compound	space group	case	method	remark	result
hydroxylated monoclinic HfO$_{2}$(-111) slab carrying 2.3 bridging and 2.3 terminal OH groups per square nanometer	-	band of the O-H stretch of OH bonded to two Hf (one mode per cell) at the reacting site before the step O-MoF5* + H2O → O-MoF4(OH)* + HF (earlier: MoF6 binds at O-H and loses F as HF), in-plane cell area of 1.3 nm²	rev-vdW-DF2	other bonds also changed, which the equation doesn't show	average bond length for the stretching mode 0.970 Å
hydroxylated wurtzite ZnO(10-10), with 3.0 terminal OH, 3.0 bridging OH and 3.0 H2O per nm²	-	surface Zn atom (bonded to 3 O, and to S of the adsorbate; 1.4 Å below the adsorbate-free surface's top heavy atom) beside reacted EtSH (split into C2H5S (on Zn) and H2O (with OH from the slab, with no bond to the surface)), coverage 0.75 per nm²	r²SCAN ΔSCF on r²SCAN+rVV10 geometries	its lab check passed, but had no case like this; other products may be lower	Zn 2p3/2 chemical shift referenced to the substrate's own Zn 2p3/2 line 0.06 eV; initial-state contribution to the Zn 2p3/2 core-level shift relative to the substrate peak 0.19 eV; ΔBE_final(Zn 2p3/2) vs. substrate peak -0.13 eV
N adatom on Zr(0001)	-	-	r²SCAN+rVV10	this method missed its lab check on barriers; the adatom is metastable, as it's lower once it enters or rearranges the surface; the slab's magnetism may be an artefact	lowest hopping diffusion barrier 0.889 eV
Pt at the bcc Mo Σ17 (530)[001] symmetric tilt grain boundary	-	area per solute atom of 0.87 nm²	r²SCAN	only its sign was checked against measurements	ΔW$_{sep}$ per solute atom (Rice-Wang), solute at the most stable site of either fracture surface, negative for embrittlement -0.38 eV; change in work of separation per unit area (solute at its most stable site on either fracture surface) -0.07 J/m2
pre-reaction complex of the gas-phase protolysis Nb(CH$_{3}$O)$_{5}$ + HCl → Nb(CH$_{3}$O)$_{4}$Cl + CH$_{3}$OH	-	spin singlet	r²SCAN-D4//ωB97X-D3(BJ)	not checked against measurements	ΔH(298 K) relative to separated reactants -34.3 kJ/mol
V_Ga near the interface of Al$_{2}$O$_{3}$ with the As-terminated (001) face of In$_{0.5}$Ga$_{0.5}$As	-	8.3 Å into the In$_{0.5}$Ga$_{0.5}$As from interface 1, the upper As-terminated (001) face of In$_{0.5}$Ga$_{0.5}$As against Al$_{2}$O$_{3}$, site bonded to 4 As	HISS	one site in one model; shallow levels aren't counted; the defect moves or rebonds away from this site	most stable defect charge state with the Fermi energy at the valence-band maximum of In$_{0.5}$Ga$_{0.5}$As 1 e; stable charge q at the In$_{0.5}$Ga$_{0.5}$As conduction-band edge Fermi level position -3 e
zinc blende InP	-	complex formed by a missing phosphorus atom and a substitutional carbon impurity at the phosphorus site (VP–CP), charge +2, Cs symmetry, atom: the defect's C, with 4 In as neighbours	r²SCAN	-	Einstein frequency along the stiffest axis (all other atoms fixed) 568 cm-1; Einstein wavenumber along the intermediate principal axis (all other atoms fixed) 527 cm-1; Einstein wavenumber along the softest principal axis (all other atoms fixed) 460 cm-1
N_O-H complex near the a-Al$_{2}$O$_{3}$/a-In$_{3}$GaZn$_{2}$O$_{8}$ interface	-	0.1 Å into the a-In$_{3}$GaZn$_{2}$O$_{8}$ from interface 1	HSE06	one site in one model; not checked against measurements	H binding energy relative to interstitial H 5.3 Å into a-In$_{3}$GaZn$_{2}$O$_{8}$, positive if bound, E$_{F}$ at the CBM of a-In$_{3}$GaZn$_{2}$O$_{8}$ 0.29 eV
polar orthorhombic (Pca21) Hf$_{0.5}$Zr$_{0.5}$O$_{2}$ with Sr on 6.25% of the cation sites and compensating vacancies on 3.12% of the O sites	-	polar-phase (001) in-plane lattice, ε$_{∥}$ = +2%, this phase in its lowest-energy epitaxial orientation, single quasirandom Hf$_{15}$Zr$_{15}$Sr$_{2}$O$_{62}$ supercell	LDA	not checked against measurements	total energy relative to the ferroelectric orthorhombic (Pca2_1) film -17.8 meV per formula unit
amorphous gallium-zinc oxide (1:2 Ga:Zn)	-	Zn atom (with a share of the trapped electrons; neighbours O at 2.02, 2.07 and 2.17 Å; nearest metal Zn at 2.40 Å; 3.74 Å from the defect) at interstitial H (charge -1; as a hydroxyl; nearest metals Ga at 2.4 Å, Ga at 2.5 Å, Zn at 2.8 Å, Ga at 2.8 Å and Zn at 3.3 Å)	HSE06 ΔSCF on r²SCAN geometries	not checked against measurements; a learned potential made the glass; it may ionize in a larger cell; metals trap two of the electrons, and in HSE06 such forms are almost never as stable as charge +1; includes a lasting rearrangement of the glass; without the cell's charged background, about 0.2 eV higher per unit of positive charge	Zn 2p XPS binding energy shift vs. the mean over Zn atoms in the defect-free film -0.63 eV
F at a regular Si–Si bond near the interface of SiO$_{2}$ on Si$_{0.75}$Ge$_{0.25}$(001) held at the Si lattice constant by strain	-	at a depth of 1.6 Å in the Si$_{0.75}$Ge$_{0.25}$ from interface 1	TASK	one site in one model; a metastable level in HSE06; its depth differs with its charge; the same calculation in HSE06 missed its lab check	+1/0 CTL relative to the Si$_{0.75}$Ge$_{0.25}$ VBM 0.48 eV; 0/-1 CTL relative to the Si$_{0.75}$Ge$_{0.25}$ VBM 0.06 eV
missing In atom near the Al$_{2}$O$_{3}$/InP(001) interface, In-terminated on the InP side	-	6.5 Å from interface 1 toward the InP bulk, top cation-terminated (001) InP/Al$_{2}$O$_{3}$ boundary, bonds to 4 P	r²SCAN	one site in one model; a metastable level in HSE06; the defect moves or rebonds away from this site; not converged with the cell's size; the same calculation in HSE06 missed its lab check	+1/0 CTL relative to the InP VBM 0.97 eV
gaseous InCp3⁻	-	doublet, rearranged, anion of: tris(cyclopentadienyl)indium	ωB97X-D3(BJ)	-	Hirshfeld atomic charge of In 0.46 e; Hirshfeld spin population on the In atom 0.52
O interstitial in amorphous In-Ga-Zn-O (In:Ga:Zn = 2:1:2)	-	charge -2, as an oxide ion, with O bonded to Ga at 1.94 Å, In at 2.13 Å, In at 2.15 Å	r²SCAN	a learned potential made the glass	harmonic frequency of the defect's highest localized mode with the host clamped 524 cm-1; Bader charge q$_{Bader}$ of that O -1.31 e
amorphous indium-zinc oxide (1:1 In:Zn)	-	In atom (bonded to 6 O; 2.71 Å from the defect) at interstitial H (charge +1; as a hydroxyl; nearest metals In at 2.6 Å, In at 2.7 Å, In at 2.7 Å, In at 2.8 Å and In at 2.9 Å)	HSE06 on r²SCAN geometries	such values missed their lab check, which had only other elements; a learned potential made the glass; the sign means little, as η is near 1	¹¹⁵In nuclear quadrupole coupling constant (C_Q) -232 MHz
α-quartz GeO$_{2}$	-	substitutional yttrium impurity at the germanium site (YGe), charge +1, spin 1, about C1 symmetry, nucleus: O with 1 Ge at 1.71 Å and 1 Y at 2.07 Å, 2.78 Å from the atom with the most spin	r²SCAN on HSE06 geometries	a lower, rearranged state exists; the ground state is unsure; in a test radical the isotropic part was over 25% off the all-electron value	a$_{iso}$(¹⁷O) -12.7 MHz; anisotropic ¹⁷O hyperfine coupling constant b (A∥ = a + 2b) -5.15 MHz
MgZnO$_{2}$ (Pmc2₁) with 6.25% Ge substitution for Mg (1.3×10²¹ cm⁻³)	-	periodically doped ordered alloy, neutral impurities, r2SCAN cell parameters from before doping, excluding SOC	HSE06 on r²SCAN geometries	not checked against measurements; the valence band edge is ill-defined	calculated centroid of the lowest in-gap impurity band above the VBM 0.15 eV; calculated low-energy edge of the first impurity band in the forbidden gap, referenced to the valence band edge 0.07 eV; calculated top of the lowest impurity band in the band gap, measured from the valence band maximum 0.24 eV; electron filling of the lowest impurity band in the bandgap 100 %; Ge character of the lowest in-gap impurity band 0.0 %; Ge-neighbor fraction of the lowest IB in the gap 22 %
clean (110) facet of RuO$_{2}$	-	ordered monolayer of the thiol C6H6S (R-SH → RS* + H*, R = phenyl, H* on a surface anion), 5.1 molecules/nm², 2 per cell	rev-vdW-DF2	this kind of calculation missed its lab check; r2SCAN+rVV10's magnetism here may be an artefact; without spin, though the layer may be magnetic	z$_{max}$(molecules) − z$_{max}$(uncoated surface), excluding H atoms 5.1 Å
gas-phase reaction GeClI$_{3}$ + HI → GeI$_{4}$ + HCl	-	-	PBE0-D3(BJ)//ωB97X-D3(BJ)	the same calculation in ωB97M-V missed its lab check on activation energies	298 K activation enthalpy for the singlet channel measured from the separated-reactant asymptote 118.0 kJ/mol
gaseous MnCp(CO)2(NH3)	-	name: amminedicarbonyl(cyclopentadienyl)manganese	ωB97X-D3(BJ)	-	ZPVE 3.878 eV
V_N near the Si$_{3}$N$_{4}$/GaN(1-100) interface	-	3.4 Å from the interface 2 plane, in GaN, coordinated to 4 Ga	HISS	one site in one model; the same calculation in HSE06 missed its lab check	+1/0 CTL relative to the GaN VBM 3.34 eV; 0/-1 CTL relative to the GaN VBM 3.44 eV
SiCl$_{4}$* dissociation to SiCl$_{3}$* + Cl* on the (100) face of Ni-terminated δ-Ni$_{2}$Si, axes chosen so that b < a < c, carrying 13.4 Si per nm²	-	in-plane cell area 1.05 nm²	RPBE//rev-vdW-DF2	not checked against measurements; the surface itself rearranges	energy of reaction with all species adsorbed separately -1.33 eV
a 6-layer stack of WSe2 in AbA BcB AbA BcB CaC AbA stacking	-	sites lettered from the bottom, anions in capitals	rev-vdW-DF2	not checked against measurements	avg. ESP at layer 2 atoms minus avg. ESP at layer 1 atoms (bottom-up numbering) -41.0 mV; avg. ESP at layer 3 atoms minus avg. ESP at layer 2 atoms (bottom-up numbering) 50.5 mV; avg. ESP at layer 4 atoms minus avg. ESP at layer 3 atoms (bottom-up numbering) -52.1 mV; avg. ESP at layer 5 atoms minus avg. ESP at layer 4 atoms (bottom-up numbering) -53.6 mV; avg. ESP at layer 6 atoms minus avg. ESP at layer 5 atoms (bottom-up numbering) -62.2 mV
bare (111)-oriented silver surface	-	ordered monolayer of the phosphonic acid C4H11O3P (R-PO(OH)2 → RPO3* + H2, R = butyl), 4.63 molecules/nm², 1 per cell	rev-vdW-DF2	not checked against measurements	ΔE$_{rxn}$ per molecule (vs uncoated surface + gas, negative if favourable) 0.19 eV; ΔE$_{rxn}$ per unit area (vs uncoated surface + gas, negative if exothermic) 0.9 eV/nm²; WF of the uncoated surface 4.77 eV
(0001)-oriented wurtzite Al$_{0.67}$Sc$_{0.33}$N between shorted (110)-oriented molybdenum electrodes	-	8 cation planes thick, ordered alloy with zigzag chains of the rarer cation, bcc Mo strained to fit the film, abrupt single-domain model, with Al in place of all the outermost cations at its top interface, at the bottom electrode	TASK on r²SCAN+rVV10 geometries	the same calculation in r2SCAN+rVV10 missed its lab check; includes any change in the interface's bonding	electron barrier change ΔΦ$_{n}$ upon polarization switching (away from the electrode minus toward it) -0.55 eV
SiO$_{2}$(101) (α-cristobalite, 4.9 single silanols/nm²)	-	reaction O-Ga(NMe2)2* + NH3 → O-Ga(NH2)(NMe2)* + HNMe2 (co-reactant's ligand exchange; following O-H* + Ga(NMe2)3 → O-Ga(NMe2)2* + HNMe2; the grafted Ga is bonded to one O and one OH of the surface), in-plane supercell area of 1.63 nm²	RPBE//r²SCAN+rVV10	r2SCAN+rVV10 missed its lab check on barriers; a barrierless path may exist; a higher saddle may lie on the way; the path ends above the lowest product, and the step's own rise may be far lower; the saddle covers only a later part of the step	effective activation barrier E$_{eff}$ (maximum height of any state above any preceding state, desorption included) 0.61 eV
SiH2I adsorbed on Si-terminated NbSi2(10-12) precovered with 16.3 F per nm²	-	1.53 nm² cell	r²SCAN+rVV10//rev-vdW-DF2	the same calculation in rev-vdW-DF2 missed its lab check on clean surfaces; the surface itself rearranges; the layer rearranges into a higher form than its reference, and a lower one may exist; an adsorbed state may be short-lived; a bond is so stretched that an adsorbate may be little more than its pieces; the layer has a lower arrangement that the search missed; may include a further rebuilding of the surface; the clean surface was searched harder than the layer	shift in adsorption energy vs. the clean surface (positive if weaker) 1.69 eV
amorphous In-Ga-Zn-O (In:Ga:Zn = 1:3:2)	-	O atom (neighbours Ga at 1.84 Å (which has 4 O), Zn at 2.01 Å (4 O), In at 2.05 Å (5 O)), defect-free quenched configuration #5, spectral broadening 1 eV, measured ZnO peak used as the energy calibration standard	LAK with a full core hole on r²SCAN geometries	not checked against measurements; a learned potential made the glass	cross section at the 1st of 2 maxima in the O K-edge NEXAFS spectrum 1.07 Mb; O K-edge absorption cross section at the 2nd of 2 peaks 0.37 Mb
zinc-blende GaP	F-43m	interstitial Al, charge +1, no free-carrier scattering	PBEsol (partly with r²SCAN force constants) + T-matrix and Boltzmann transport	the same calculation in r2SCAN missed its lab check on dopants that give free carriers; the defect's scattering is probably a little low; may not be converged in the phonon mesh	lattice contribution to the thermal conductivity at room temperature with 1 × 10¹⁷ defects per cm³ 96.2 W/m·K; lattice component of the thermal conductivity at room temperature with 1 × 10¹⁸ defects per cm³ 90.2 W/m·K; lattice thermal conductivity at room temperature for a defect concentration of 1 × 10¹⁹ cm⁻³ 65.6 W/m·K; κ$_{ph}$ (T = 300 K, N$_{def}$ = 1 × 10²⁰ cm⁻³) 33.1 W/m·K; κ$_{L}$ at room temperature with 1 × 10²¹ defects/cm³ 14.7 W/m·K
monoclinic ZrO$_{2}$	-	complex formed by a missing oxygen atom and a substitutional scandium impurity at the zirconium site (VO–ScZr), most stable configuration of each charge state	DD-r²SCAN	not checked against measurements	Ω$_{rel}$ at q = 0 -1.2 Å3
H interstitial in an amorphous In-W mixed oxide (In:W = 14:1 by moles of metal)	-	model 5 (156 atoms/cell), Fermi level at E$_{C}$, reservoir ½H$_{2}$	HSE06	a learned potential made the glass; the activation energy is too high, to judge by measurements on In-Ga-Zn oxides	ΔE$_{f}$(min) + ΔE$_{m}$(long-range) for charge state +1 -0.16 eV
Ga$_{7}$AlAs$_{8}$	F-43m	substitutional hafnium impurity at the aluminum site (HfAl), ordered alloy	DD-RSH-CAM	this method missed its lab check on levels	ZPL energy for hole capture by the 0 charge state 1.37 eV; structural relaxation energy after a defect of charge 0 captures a hole 0.08 eV; PL band maximum ħω_max for radiative capture of a VBM hole in charge state 0 1.30 eV; emission bandwidth at room temperature for hole capture by a center of charge 0 0.15 eV